pristine C54-TiSi2(001), reaction AcOH → OAc* + H* (by O-H scission, with further changes of bonds; AcOH = acetic acid), slab cell with a surface area of 1.57 nm²
functional: r2SCAN+rVV10
remark: other bonds change too; the slab has a lower form
Bader charge on the reacting Ti atom in the transition state: 1.39 e
Bader charge on the reacting O atom in the transition state: -1.11 e
Bader charge on the reacting H atom in the transition state: 0.03 e